* TaNbO5 [Pnma], (100) slab: DFT (r2SCAN) E_surf 0.67 J m-2
* Sc3Hf2Sb3 [P63/mcm], (0001) slab: DFT (r2SCAN) E_surf 1.30 J m-2
* Fe7Au [Im-3m], (321) slab: DFT (r2SCAN) E_surf 2.20 J m-2
* SrAg6O4 [Pnna], (121) slab: DFT (r2SCAN) E_surf 0.81 J m-2
* Mg3RhIn [Cmcm], (001) slab: DFT (r2SCAN) E_surf 1.09 J m-2
* Ca3Cu2Al7 [R-3m], (0001) surface: DFT (r2SCAN) E_surf 1.02 J m-2
* Ba3Si4P6 [P21/m], (10-1) slab: DFT (r2SCAN) E_surf 0.59 J m-2
* HfMoP [P-62m], (10-10) slab: DFT (r2SCAN) E_surf 2.38 J m-2
* InHf4S8 [R-3m], (0001) surface: r2SCAN+rVV10 E_surf 0.14 J m-2
* NaZn2F5 [Cmcm], (001) slab: r2SCAN+rVV10 E_surf 0.62 J m-2
* Fe2O(PO4) [C2/c], (213) slab: DFT (r2SCAN) E_surf 1.21 J m-2
* HfNb2Re [Immm], (001) slab: DFT (r2SCAN) E_surf 2.59 J m-2
* In31WTe16S32 [Cm], (110) slab: r2SCAN+rVV10 E_surf 0.46 J m-2
* Al2BiP [I-42d], (211) slab: DFT (r2SCAN) E_surf 0.74 J m-2
* VMnB3 [Cmcm], (131) slab: DFT (r2SCAN) E_surf 2.44 J m-2
* Ba2Mg7 [R-3m], (10-10) surface: DFT (r2SCAN) E_surf 0.60 J m-2
* NbCoRu [P63/mmc], (11-20) slab: DFT (r2SCAN) E_surf 2.56 J m-2
* antiperovskite manganese copper nitride [Pm-3m], (111) slab: DFT (r2SCAN) E_surf 1.93 J m-2
* Ti3N2 [Immm], (010) slab: r2SCAN+rVV10 E_surf 2.09 J m-2
* Cd3Te2S [P3m1], (01-13) slab: r2SCAN+rVV10 E_surf 0.42 J m-2
* Mg8MnIn7F40 [C2], (010) slab: DFT (r2SCAN) E_surf 0.50 J m-2
* Rb2PtC2 [P-3m1], (11-20) slab: r2SCAN+rVV10 E_surf 0.46 J m-2
* ZrNiIr [Imma], (103) slab, without spin polarization: DFT (r2SCAN) E_surf 2.34 J m-2
* Ni5CuSi3 [P63/mcm], (0001) slab, without spin polarization: DFT (r2SCAN) (remark: perhaps lowered by a distortion) E_surf 1.74 J m-2